Calculated properties

According to r²SCAN, trigonal ScZr4B4C3 (P-3m1) has a modulus of elasticity in shear of 185 GPa and an elastic modulus of 432 GPa.
Experimentally, ZnS (cubic, F-43m) has a formation enthalpy of -1.063 eV/atom (298 K). According to HSEsol, tetragonal zinc sulfide ZnS (P4_2/mnm) has a formation energy from the elements of -0.93 eV per atom.
At the r²SCAN level, RuSi2 (Cmce) shows a LTC in the direction of easiest heat flow at 300 K from the phonon Boltzmann equation at the r2SCAN level of 21.38 W/(m·K) and a r2SCAN isotope effect P = (κ_pure − κ_nat)/κ_nat on the lattice thermal conductivity at 300 K of 5.5 %.
According to HSE, tetragonal copper gold oxide CuAu2O4 (I4_1/a) (temperature: 300) (remark: without scattering by spins) has a highest principal lattice thermal conductivity at 300 K from the Peierls–Boltzmann equation with the HSE06 hybrid functional of 109.18 W/(m·K), a mean phonon thermal conductivity κ_ph at 300 K for isotopically pure material (Boltzmann transport, HSE06) of 43.32 W/(m·K), a phonon thermal conductivity along a at 300 K from the BTE with HSE06 force constants of 9.87 W/(m·K), a κ_L along b at 300 K (BTE, HSE06) of 9.87 W/(m·K) and a component of the lattice thermal conductivity tensor along c at 300 K (DFT-HSE06, BTE) of 109.18 W/(m·K).